DFT results

HgCuAgGeS4 (space group I-4), Al-on-Ge substitution (AlGe)
functional: r2SCAN with HSE06 band edges
acceptor ionization energy (0/-): 0.04 eV
(0/-) thermodynamic transition level below the conduction band edge: 0.99 eV

Ta2O9Te2 (space group P2_1/c), vanadium-on-Ta substitution, Wyckoff 4e, x = 0.37, y = 0.0, z = 0.6
functional: DD-RSH-CAM
remark: further charges may be stable
(2-/4-) thermodynamic transition level above the valence band edge: 5.42 eV
(2-/4-) thermodynamic transition level below the conduction band edge: 0.43 eV

orthorhombic Ca2Si (space group Pnma), Si vacancy
functional: r2SCAN with HSE06 band edges
remark: further charges may be stable
(2+/+) thermodynamic transition level above the valence band edge: 0.41 eV
(2+/+) thermodynamic transition level below the conduction band edge: 0.30 eV
(+/0) thermodynamic transition level above the valence band edge: 0.71 eV
donor ionization energy (+/0): 0.00 eV

Eu2Co(SO4)2(TeO3)2 (space group P-1)
functional: r2SCAN+U
formation enthalpy: -1.97 eV per atom

(001) Ir4Ge5 surface (space group P-4c2), outermost layer half a layer of IrGe2, subsurface Ir
functional: r2SCAN
surface formation energy: 1.74 J m-2

β-Ga2O3 (space group C2/m), C on O's site next to a vacancy of O
functional: r2SCAN
remark: the host may rearrange around C_O–v_O(+4)
metastable (5+/4+) thermodynamic transition level above the valence band edge: 0.35 eV
metastable (4+/3+) thermodynamic transition level above the valence band edge: 1.35 eV

Sc2GeS (space group R-3m), (10-14) surface, ending in Sc2GeS over Sc2GeS
functional: r2SCAN
surface formation energy: 0.76 J m-2

Cu2Zn0.25Mg0.75SiSe4 (space group Pmn2_1), chemically disordered alloy
functional: r2SCAN
mean first-shell distance R for Zn–Se pairs: 2.49 Å
mean first-shell distance R for Mg–Se pairs: 2.59 Å

(01-12) shandite SnInCo3S2 surface, outermost layer S, subsurface 2 Co, from the bulk band edges
functional: r2SCAN
ionization potential: 5.32 eV

WGdRaKO6 (space group F-43m), migration of the O interstitial, ion charge: -2, path: the easiest
functional: HSE06 on a learned potential's paths
diffusion energy barrier: 1.25 eV

AlInN2 (space group Pmc2_1), N antisite on the In site (NIn)
functional: r2SCAN with HSE06 band edges
unpaired-spin count for q = +2: 0.00
unpaired-spin count for q = +1: 1
unpaired-spin count for q = 0: 0.00
unpaired-spin count for q = -1: 1

(110) SnIn2MgAs4 surface (space group I-42m), outermost layer MgSnAs2, subsurface In2As2, from the bulk band edges
functional: HSE06
E_vac − E_CBM: 4.43 eV